{"formula": "(0001) surface of α-Al2O3, hydroxylated with 15.3 bridging OH per nm²", "case": "reaction O-H* + AlMe2Cl → O-AlMe2* + HCl (first ligand exchange), simulation cell of area 1.37 nm²", "xc": "r²SCAN+rVV10", "remark": "the saddle may be that of another motion", "ΔE_ZPE for the forward barrier from the adsorbed state [eV]": -0.14, "ΔZPE (separated reactants → transition state) [eV]": -0.06}
{"formula": "o-hafnium oxide", "sg": "Pca21, #29", "case": "tungsten at the hafnium position, charge -1, spin 3/2, about C1 symmetry, nucleus: O with 3 Hf at 2.10 to 2.23 Å and 1 W at 2.23 Å, 2.23 Å from the atom with the most spin", "xc": "DD-PBE0 on HSE06 geometries", "remark": "the electron may be partly the host's own", "¹⁷O isotropic hyperfine coupling constant [MHz]": -4.43, "anisotropic part b of the ¹⁷O hyperfine interaction (A∥ = a_iso + 2b) [MHz]": 1.37, "electric quadrupole interaction constant eQV_zz/h of O-17 [MHz]": -1.74, "net unpaired spin inside the atomic Voronoi polyhedron [electrons]": 0.072}
{"formula": "amorphous In-Ga-Zn oxide (In:Ga:Zn = 1:3:2)", "case": "Ga atom (bonded to 4 O; 3.49 Å from the defect) at interstitial H (charge -1; as H on metal; nearest metals Ga at 1.8 Å, Zn at 1.8 Å, Zn at 2.8 Å, In at 2.9 Å and Ga at 3.1 Å)", "xc": "r²SCAN", "remark": "such values missed their lab check; a learned potential made the glass; usually not the lowest form at this charge", "⁷¹Ga NMR quadrupolar coupling parameter C_Q [MHz]": -14.9, "EFG asymmetry parameter η": 0.81}
{"formula": "InGaZnO4 (amorphous, low density, 4.75 g/cm³)", "case": "In atom (with a share of the trapped electrons; neighbours O at 2.12, 2.13, 2.25, 2.28 and 2.37 Å; nearest metal In at 2.80 Å; 2.38 Å from the defect) at an O vacancy with one H 3.0 Å away (charge -1; as H on metal; the missing O was bonded to 2 In and 1 Zn; the metals nearest to the vacant site are In at 1.4 Å, In at 2.4 Å, Zn at 2.6 Å, Ga at 3.1 Å and In at 3.7 Å)", "xc": "LAK on r²SCAN geometries", "remark": "such values missed their lab check, which had only other elements; a learned potential made the glass; metals trap two of the electrons, and in HSE06 such forms are almost never as stable as charge +1", "¹¹⁵In nuclear quadrupole coupling constant (C_Q) [MHz]": 212, "EFG asymmetry parameter η": 0.59}
{"formula": "gas-phase formation of Zr(PH2)Cl3 and HCl from ZrCl4 and PH3 by protonolysis", "xc": "transition-state theory with Eckart tunneling on ωB97M-V//ωB97X-D3(BJ)", "remark": "this method missed its lab check on rates", "log₁₀ of the rate coefficient in cm³ molecule⁻¹ s⁻¹ at 100 °C in the high-pressure limit": -33.9, "log₁₀ of the rate coefficient in cm³ molecule⁻¹ s⁻¹ at 200 °C in the high-pressure limit": -29.3, "log₁₀ of the rate coefficient in cm³ molecule⁻¹ s⁻¹ at 300 °C in the high-pressure limit": -26.3, "log₁₀ of the rate coefficient in cm³ molecule⁻¹ s⁻¹ at 400 °C in the high-pressure limit": -24.2}
{"formula": "amorphous indium-gallium oxide (2:1 In:Ga)", "case": "O atom (neighbours In at 2.09 Å (which has 5 O), In at 2.10 Å (5 O), In at 2.23 Å (6 O); 2.7 Å from the defect) at an O vacancy holding one H (charge +1; as H on metal; the missing O was bonded to 2 In and 1 Ga; nearest metals Ga at 2.0 Å, In at 2.1 Å, In at 2.2 Å, In at 3.4 Å and In at 3.6 Å)", "xc": "HSE06 on r²SCAN geometries", "remark": "such values missed their lab check; a learned potential made the glass; includes a lasting rearrangement of the glass", "electric quadrupole coupling constant C_Q of the O-17 nucleus [MHz]": 5.57, "EFG asymmetry parameter η": 0.75}
{"formula": "Co_6 on a bare (110)-oriented rutile TiO2 substrate", "case": "lowest-energy isomer identified, without surface reaction", "xc": "GGA-PBEsol", "remark": "the same calculation in r2SCAN+rVV10 missed its lab check; includes a change of depth between the clusters; depends on the slab's thickness", "fragmentation energy into adsorbed clusters of 4 and 2 atoms [eV]": 1.11, "fragmentation energy into adsorbed clusters of 3 and 3 atoms [eV]": 1.25}
{"formula": "amorphous In-Ga-Zn oxide (In:Ga:Zn = 2:1:1)", "case": "O atom (bonded to 3 In; 3.98 Å from the defect) at interstitial H (charge +1; as a hydroxyl; nearest metals In at 2.5 Å, In at 2.5 Å, Ga at 2.5 Å, Ga at 2.5 Å and In at 2.9 Å)", "xc": "r²SCAN", "remark": "not checked against measurements; a learned potential made the glass; without the cell's charged background, about 0.2 eV higher per unit of positive charge; with the core hole its sign may differ", "initial-state O 1s core-level shift (CLS) from the mean O binding energy in the defect-free film [eV]": -0.05, "initial-state O 1s core-level shift (CLS) from the same atom's binding energy in the pristine structure [eV]": 0.05}
{"formula": "dissociation of adsorbed SiH3N(CH3)2 into adsorbed N(CH3)2 and SiH3 on the Ru/Si-terminated (110) surface of CsCl-structured RuSi bearing 14.4 Si atoms per nm²", "case": "A = 0.97 nm²", "xc": "harmonic transition-state theory on RPBE//rev-vdW-DF2", "log10 of the reaction probability per gas-surface collision at 300 °C": -14.3}
{"formula": "molybdenum", "sg": "Im-3m, #229", "case": "interstitial O paired with Mn substituting for Mo, 108-site cell, d_pair = 3.90 Å, 1 host neighbor in common, CN(O–Mo) = 6", "xc": "PBEsol on rescaled r²SCAN geometries", "remark": "not checked against measurements; the functionals find different magnetic states", "binding energy of the complex (positive if association is favoured) [eV]": 0.040}
{"formula": "gallium arsenide", "case": "zinc at the gallium position, energetically preferred configuration in each charge state", "xc": "DD-r²SCAN", "Ω_rel for q = -1 with EF at the valence-band maximum [Å3]": -0.9, "relaxation volume in charge state -1 with the Fermi level at the conduction band minimum [Å3]": -19.1, "linear strain dependence of the formation energy under in-plane biaxial tension on (001), defect charge -1, Fermi level pinned at the valence band edge [meV/%]": 5, "formation energy strain slope, uniaxial tension ∥ [110], q = -1, EF − E_VBM = 0 [meV/%]": 2}
{"formula": "magnesium at the coincidence-lattice interface of ruthenium (0001) with the nitrogen-terminated (111) face of TiN", "case": "area per solute 1.01 nm², supercell with 16:13 surface cells, rotation angle 13.9°, in-plane strains in TiN of 0.3% and 0.3%", "xc": "r²SCAN", "remark": "this method missed its lab check; an idealized interface, with no sites tried inside the TiN", "ΔW_sep per solute atom (Rice-Wang), solute on the TiN fracture surface, negative for embrittlement [eV]": -1.18, "change in ideal work of separation per unit area on solute segregation, solute remaining on the TiN surface [J m⁻²]": -0.19}
{"formula": "gas-phase abstraction Sc(Me-amd)3 + OH → Sc(CH3NC(CH2)NCH3)(Me-amd)2 + H2O", "case": "Me-amd: N,N'-dimethylacetamidinate", "xc": "PW6B95-D3(BJ)//ωB97X-D3(BJ)", "remark": "the same calculation in ωB97M-V missed its lab check on activation energies", "Δ‡H at 298 K (doublet PES, referenced to separated reactants) [kJ/mol]": -24.7}
{"formula": "amorphous Ga-Zn oxide (Ga:Zn = 2:1)", "case": "O atom (bonded to 1 Ga and 2 Zn at 1.81 to 1.92 Å), defect-free, quenched sample 7", "xc": "r²SCAN", "remark": "such values missed their lab check; a learned potential made the glass", "electric quadrupole coupling constant C_Q of the O-17 nucleus [MHz]": 5.73, "EFG asymmetry parameter η": 0.52}
{"formula": "CuAl", "sg": "C2/m, #12", "case": "rearranged defect originating from H_Al, initially on the 4i Al site, nearest neighbor Cu at 2.50 Å, β = 125°", "xc": "r²SCAN", "remark": "a host atom left its site as it relaxed", "ΔV_rel, 240-site supercell [Å3]": -3.8, "minimum interatomic distance between the defect atom and Cu [angstrom]": 1.70, "displacement of the H defect atom from its original site [angstrom]": 1.32}
{"formula": "CH3OH* → CH2OH* + H* on Ru(10-15) at a DMBD precoverage of 1.2 nm⁻²", "case": "1.69 nm² cell, dmbd: 2,3-dimethylbutadiene", "xc": "harmonic transition-state theory on r²SCAN+rVV10//rev-vdW-DF2", "remark": "the same calculation in rev-vdW-DF2 missed its lab check on clean surfaces' barriers", "log₁₀ of the forward rate constant kf (s⁻¹) at 200 °C": 9.8, "log₁₀ of the forward rate constant kf (s⁻¹) at 300 °C": 10.2, "log₁₀ of the forward rate constant kf (s⁻¹) at 400 °C": 10.4, "log10(k_rev/s⁻¹) at 300 °C, per site at unit coverages": 4.4}
{"formula": "a-In–Ga–Zn–O with cation ratio In:Ga:Zn = 3:2:1", "case": "O atom (bonded to 2 Ga and 1 Zn; 3.82 Å from the defect) at interstitial H (charge -1; as H on metal; nearest metals Zn at 1.7 Å, Zn at 1.8 Å, Ga at 3.1 Å, Zn at 3.1 Å and Ga at 3.2 Å)", "xc": "LAK on r²SCAN geometries", "remark": "such values missed their lab check; a learned potential made the glass; usually not the lowest form at this charge", "electric quadrupole coupling constant C_Q of the O-17 nucleus [MHz]": 5.40}
{"formula": "the reaction CH2CHCHCH2* → CH2CHCHCH* + H* on Al-terminated Ni2Al3(10-11)", "xc": "harmonic transition-state theory on RPBE//rev-vdW-DF2", "log₁₀ of the forward rate constant kf (s⁻¹) at 200 °C": -4.9, "log₁₀ of the forward rate constant kf (s⁻¹) at 300 °C": -1.7, "log₁₀ of the forward rate constant kf (s⁻¹) at 400 °C": 0.5, "log10(k_rev/s⁻¹) at 300 °C, per site at unit coverages": 1.9, "log10 of the reaction probability per gas-surface collision at 300 °C": -5.3}
{"formula": "Si0.5Ge0.5(100)-(2×1), with one H on each dimer atom", "case": "recoil ejection of H from the surface, kick 50° from the outward normal at a random open azimuth to the H atom, which has 1 H-Ge bond to the surface and is outermost, 1.22 nm² cell at 0 K, one trajectory after a recoil of 4.046 eV", "xc": "r²SCAN molecular dynamics", "maximum restoring force on the H atom [eV/Å]": 2.36, "vertical rise Δz of H at maximum force [angstrom]": 0.39, "angle between the flight direction and the surface normal as the H comes clear [deg]": 79, "lateral kinetic energy of the H atom as it clears the surface [eV]": 0.82, "total kinetic energy of the slab atoms at the moment the H comes clear [eV]": 0.02, "largest substrate-atom displacement u_max at the instant the emitted H gets clear [angstrom]": 0.10}
{"formula": "diamond(100)-(2×1):H, one H on each dimer atom", "case": "etch step Cl2(g) → 2 Cl (near the surface, with no covalent bond to it), with none of the surface's bonds parted (the first reaction of Cl2 near the C-C dimer bond of (*C)2(*CH)CH), cell area 1.01 nm²", "xc": "rev-vdW-DF2//r²SCAN+rVV10", "remark": "r2SCAN+rVV10 missed its lab check on barriers; a spin crossing wasn't calculated; another bond may react more easily; its electronic state is in doubt", "energy barrier from the adsorbed state [eV]": 1.23, "energy of the TS referenced to the separated reactants [eV]": 1.06, "reverse barrier [eV]": -0.01, "overall activation energy, taken as the largest climb from any state to a later one [eV]": 1.25}
{"formula": "otherwise bare InAs(110)", "case": "reaction SH* → S* + H* (decomposition of an adsorbed fragment; the group's H moves to a surface As atom that is three or more bonds from its site, and its S atom bonds to a surface In atom that is two bonds from its site) at two bonded surface atoms (In-SH and As-H), surface supercell of 1.57 nm²", "xc": "r²SCAN+rVV10", "d(H-As) of the new bond, product [angstrom]": 1.53, "d(S-In) of the new bond, product [angstrom]": 2.55}
{"formula": "near-interfacial germanium vacancy in a SiO2/Si0.75Ge0.25 heterostructure ((110) orientation, Si0.75Ge0.25 strained to match Si)", "case": "2.8-Å depth into Si0.75Ge0.25 relative to interface 1, bonded to 4 Si atoms", "xc": "HSE", "remark": "one site in one model; the defect moves or rebonds away from this site; its rebonding leaves an atom further out short of a bond; this method missed its lab check", "isotropic part of the 29Si hyperfine tensor at the atom with the largest spin, charge state -3 [MHz]": -655.2}
{"formula": "RuCl4 adsorbed on the C2H5-precovered Al-terminated RuAl(100) surface (4.7 C2H5/nm²)", "case": "A = 1.07 nm²", "xc": "rev-vdW-DF2", "remark": "this method missed its lab check on clean surfaces; the layer rearranges into a higher form than its reference, and a lower one may exist", "adsorption energy, with more negative values meaning stronger binding [eV]": -4.28, "change in adsorption energy relative to the clean surface (positive = weaker binding) [eV]": 2.55}
{"formula": "tetragonal strontium titanate", "sg": "I4/mcm, #140", "case": "zinc at the titanium position, charge -1, spin 1/2, about C1 symmetry, nucleus: Ti with 6 O at 1.86 to 2.04 Å, 1.96 Å from the atom with the most spin", "xc": "DD-PBE0 on HSE06 geometries", "remark": "this charge is never the stable one; some of the distortion may be the host's own", "A_iso(⁴⁷Ti) [MHz]": 3.96, "A_dip(⁴⁷Ti) (A∥ = A_iso + 2A_dip) [MHz]": 0.19, "⁴⁷Ti QCC [MHz]": 21.9, "net unpaired spin inside the atomic Voronoi polyhedron [electrons]": -0.032}
{"formula": "α-cristobalite SiO2(101) at a hydroxyl coverage of 4.9 nm⁻² (one OH per silanol Si)", "case": "reaction Ga-O-H* + AlMe3 → Ga-O-AlMe2* + CH4 (next cycle's ligand exchange; following O-H* + GaMe3 → O-GaMe2* + CH4 and then O-GaMe2* + H2O → O-GaMe(OH)* + CH4 and then O-GaMe(OH)* + H2O → O-Ga(OH)2* + CH4; the grafted Ga is bonded to one O and one OH of the surface), simulation cell of area 1.63 nm²", "xc": "r²SCAN+rVV10", "remark": "the starting surface has a lower form", "saddle-point distance R(H···C) of the bond formed in the reaction [angstrom]": 1.49, "saddle-point distance R(Al···O) of the bond formed in the reaction [angstrom]": 1.83, "TS bond length of the scissile O-H bond [angstrom]": 1.19, "TS bond length of the scissile Al-C bond [angstrom]": 2.13, "lower bound on the imaginary frequency of the transition state [cm^-1]": 1147}
{"formula": "short-circuited metal-insulator-metal stack (metal: Al(111), insulator: wurtzite Al0.67Sc0.33N(0001))", "case": "8 cation planes thick, ordered alloy with zigzag chains of the rarer cation, fcc Al strained to fit the film, abrupt single-domain model, polarized from bottom to top, with one N vacancy in the layer of cation plane 4 from the bottom, one per 55 Å², neutral cell", "xc": "RPBE on r²SCAN+rVV10 geometries", "remark": "not checked against measurements; an electrode reconstructed", "uncorrected E_vac relative to N2 at 0 K [eV]": 3.93}
{"formula": "a-In–Ga–Zn–O with cation ratio In:Ga:Zn = 4:1:1", "case": "O atom (of a hydroxyl; neighbours Zn at 2.06 Å (which has 4 O), Zn at 2.15 Å (4 O), In at 2.25 Å (6 O); H at 0.973 Å; 0.97 Å from the defect) at interstitial H (charge +1; as a hydroxyl; nearest metals Zn at 2.4 Å, Zn at 2.5 Å, In at 2.6 Å, Ga at 2.6 Å and Ga at 2.8 Å), 1 eV broadening, energies calibrated against the measured ZnO peak", "xc": "LAK with a full core hole on r²SCAN geometries", "remark": "such values missed their lab check; a learned potential made the glass", "E_onset (O K-edge, σ = 0.25 Mb) [eV]": 533.63, "center of mass of the O K-edge XAS spectrum between 528 and 548 eV [eV]": 539.14, "O K-edge XAS peak position (1st of 3 peaks) [eV]": 535.7, "O K-edge XAS peak position (peak 2 of 3) [eV]": 537.5, "position of the 3rd of 3 oxygen K-edge X-ray absorption peaks [eV]": 542.8}
{"formula": "uncoated rutile-phase SnO2(110)", "case": "ordered monolayer of the thiol C6H5F9S (R-SH → RS* + H*, R = 1H,1H,2H,2H-perfluorohexyl, H* on a surface anion), 1.86 molecules per square nanometre, with 2 in the computational cell", "xc": "rev-vdW-DF2", "remark": "not checked against measurements; sensitive to the slab's thickness", "ΔE_rxn per molecule (vs uncoated surface + gas, negative if favourable) [eV]": -2.35, "reaction energy per unit area relative to the uncoated surface and gas-phase molecules (negative = favorable) [eV/nm²]": -4.4}
{"formula": "isolated Ir atom adsorbed at the B-type ledge of Zr(0001) (triangular microfacet geometry)", "xc": "RPBE", "remark": "the program warned about an electronic state; the slab's magnetism may be an artefact", "energy at the lower step edge relative to the terrace [eV]": -0.396}
{"formula": "S diffusing outward at the hexagonal MoSi2(10-11) surface with Si termination", "case": "θ_S = 1.4 nm⁻², IS: lowest subsurface minimum at depth ≤ 2.15 Å, FS: lowest on-surface minimum", "xc": "r²SCAN+rVV10 on rescaled rev-vdW-DF2 geometries", "remark": "not checked against measurements; a host atom moved far off its site; metastable, as a structure with a displaced host atom lies over 1 eV lower; a lower minimum on the inner side makes the barrier from there higher; the saddle leads to a state with a displaced host atom", "energy barrier for the entire pathway, neglecting zero-point vibrational energy [eV]": 0.11}
{"formula": "interstitial hydrogen near the interface between GeO2 and Ge(001)", "case": "z = 0.3 Å into a-GeO2 (z = 0 at interface 1), nearest bonded atoms 1 O at q = +1 and 1 Ge at q = -1", "xc": "HISS", "remark": "one site in one model; includes a wider rearrangement of the stack; the same calculation in HSE06 missed its lab check", "defect level (+1/-1) above EV of germanium [eV]": 0.76}
{"formula": "reaction Pt(CH3)2(CO)2* → Pt(CH2)(CH3)(CO)2* + H* on Si-terminated PtSi(011) (axes b < a < c) precovered with 2.5 H per nm²", "case": "A = 1.58 nm²", "xc": "harmonic transition-state theory on RPBE//rev-vdW-DF2", "remark": "may be too fast, as any rise to the separated fragments isn't counted", "log10 of the reactive uptake coefficient at 300 °C, excluding site blocking by the layer": -15.9}